Calculated properties

DFT (r2SCAN) gives Sb_Ga (site 1 of 2) in hexagonal Ga₂S₃ (1 in 12) a substitution energy of 2.22 eV.